Computed values

crystal, case, functional, remark, standard Gibbs free energy change at 25 °C [kJ/mol]
"the aqueous conversion of [YF2(OH)(H2O)4] (capped octahedral, singlet) to [YF2(OH)(H2O)2] (trigonal bipyramidal, singlet)", balanced by liquid water, LC-ωPBE-D3(BJ)/SMD//B3LYP-D4 with no outer waters, not checked against measurements, -3.1
"aqueous conversion of [CeO(H2O)6]²⁺ (pentagonal bipyramidal, singlet) to [CeO(H2O)5]²⁺ (octahedral, singlet)", stoichiometry completed with H₂O(l), LC-ωPBE-D3(BJ)/SMD//B3LYP-D4 with no outer waters, not checked against measurements, 2.1